First-principles data

InAlO3 (R3c), -1.5% biaxial strain in the (0001) plane, other dimensions held by SCAN => hole effective mass mh* harmonically averaged over directions 2.256 m₀, energy difference ΔE with respect to the unstrained lattice 9.669 meV/atom, average of the two in-plane principal stresses (tension taken as positive) -9.417 GPa